First-principles data

Calculations on the thallium selenide Tl2Se5 (I4/m) with DFT (r2SCAN) (remark: doubtful) yield an average electron effective mass of 0.48 m_e.
With DFT (r2SCAN), we obtain for Lu2O2Te (P-3m1) a theoretical density of 9.488 g cm⁻³, a nearest-neighbor distance averaged over all atoms of 2.388 angstrom, an a of 3.818 angstrom, a unit-cell edge length c of 7.063 angstrom and an average of the 6 shortest interatomic distances from the Te site of 3.087 angstrom.
With PBEsol+D3(BJ), we obtain for BaMgAl3 (I-4m2) (+2% uniaxial strain along [100], other dimensions held) a density of states within about 0.2 eV of the Fermi energy of 0.356 states/eV per atom, an elastic strain energy of 2.714 meV atom⁻¹ and a σ_uniaxial (tensile > 0) of 1.767 GPa.
Calculations on PbBiVO5 (P-1) (at 7.5 GPa) with hybrid DFT (HSE06) yield a computed band-gap energy of 3.65 eV.
Calculations on Cd2Pb2P3Sb (C2) with r2SCAN+rVV10 yield a volume per atom of 28.8 Å³/atom.
With DFT-LDA, we obtain for AlB2-type YSi2 (+1.2% uniaxial strain along [1-100]) (remark: without LO-TO splitting) a maximum zone-center phonon frequency (no LO-TO splitting) of 437 cm-1.
Calculations on SrCaAgBi (F-43m) with DFT-LDA yield a ΔE_f of -0.65 eV per atom.
Calculations on CoCu2In2 (P3m1) (at 4 GPa) with HSE12s (remark: doubtful: the cell isn't fully relaxed) yield a density of states within about 0.2 eV of the Fermi energy of 0.229 states/eV per atom, a near-E_F spin polarization of -10.31 % and a maximum site-projected spin moment of 2.037 μB.
With DFT (r2SCAN), we obtain for Mg6SO3Se2 (P1) (remark: without LO-TO splitting) a maximum zone-center phonon frequency (no LO-TO splitting) of 550 cm-1.
Calculations on TiCu3In4 (P4/mmm) with MS-PBEl yield a ΔE_f of 0.02 eV per atom.
Calculations on Au3Al (Immm) with hybrid DFT (HSE06) yield a density of states within about 0.2 eV of the Fermi energy of 0.200 states/eV per atom and an average band velocity magnitude at E_F of 11.03 10⁵ m/s.
Calculations on Al2B3N5 (I-4m2) (at 5 GPa) with DFT (PBEsol) yield a lowest ω_opt(Γ) (< 0 if imaginary) of 204.5 cm-1.
With DFT (PBEsol), we obtain for PbH4O2BrCl (Cm) a theoretical density of 3.460 g cm⁻³, a nearest-neighbor distance averaged over all atoms of 1.434 angstrom, an a of 9.349 angstrom, a b lattice parameter of 9.213 angstrom, a unit-cell edge length c of 4.280 angstrom and a conventional-cell β of 111.0 deg.
With HSE12s, we obtain for RbKSe (Pnma) an average electron effective mass of 0.29 m_e.
With RPA@r2SCAN, we obtain for the hafnium ruthenium titanium silicide HfRuTiSi2 (I-4m2) (remark: doubtful: it includes the strain energy of another functional's geometry) a ΔE_f of -0.59 eV per atom.
Calculations on the strontium tin nitride SrSn2N2 (R-3m) with SevenNet-l3i5+D3(BJ) (machine-learned potential) (remark: doubtful: it relaxed to a cell whose proportions differ from the given one's by over 8%) yield a lowest ω_opt(Γ) (< 0 if imaginary) of 57.72 cm-1.